Calculated properties

Within a mean-field microkinetic model on rev-vdW-DF2 (worse than guessing on published processes), a thermal ALD recipe for Rh on Rh(111) (pulse order: Rh(EtCp)(chd), O3, H2) (doses: 10 Pa for 2 s then 100 Pa for 10 s then 100 Pa for 10 s, with 5 s purges, chd: 1,3-cyclohexadiene) (remark: this model missed its lab check; the model has no sink for the precursor's carbon, so any that stays limits growth; the precursor may go on decomposing, so the real window may end far lower; the film may be impure) is found to have a low-temperature edge of the ALD window for temperatures scanned from 50 to 400 °C of 100 °C.

thermal ALD of Ru on Ru(0001) from Ru(Me-amd)2(CO)2, then O3, then H2 (doses: 10 Pa for 2 s then 100 Pa for 10 s then 100 Pa for 10 s, with 5 s purges, Me-amd: N,N'-dimethylacetamidinate) was studied in a mean-field microkinetic model on rev-vdW-DF2 (worse than guessing on published processes) (remark: this model missed its lab check; the model has no sink for the precursor's carbon, so any that stays limits growth; the precursor may go on decomposing, so the real window may end far lower; the film may be impure), where its low-temperature edge of the ALD window for temperatures scanned from 50 to 400 °C equals 175 °C.

Within a mean-field microkinetic model on optB88-vdW//rev-vdW-DF2 (worse than guessing on published processes), thermal ALD Ir on Ir(211) (metal precursor Ir(MeCp)(COD), reactant gas O2) (doses: 10 Pa for 2 s then 100 Pa for 10 s, with 5 s purges, cod: 1,5-cyclooctadiene) (remark: this model missed its lab check; every site acts as a step edge in the model; the precursor already loosens a ligand as it lands; the model has no sink for the precursor's carbon, so any that stays limits growth) is found to have a low-temperature edge of the ALD window for temperatures scanned from 50 to 400 °C of 200 °C.